DFT results

## ZrTa₂C₃ in #11, (100) facet, 11.1 Å thick film
PET-OMat-S (machine-learned potential) results
γ_surf: 2.92 J/m²